{"compound": "bare Ir(111)", "system": "C atom (in C4H10AlO; bonded to 3 H and Al) of the adsorbed product of the step AlMe2(OiPr) → AlMe(OiPr)* + Me*, coverage 0.98 per nm²", "method": "RPBE ΔSCF on r²SCAN+rVV10 geometries", "remark": "not checked against measurements; the product may have lower forms", "ΔBE (C 1s, adsorbate-free surface WF added) vs. C bonded to 3 H and Al in the gas-phase DMAI monomer, AlMe2(OiPr) [eV]": -1.05}